Calculated properties

1. orthorhombic YCoSn2 (space group Cmcm, #63): r2SCAN states at Fermi level with spin-orbit coupling 0.40 per eV per atom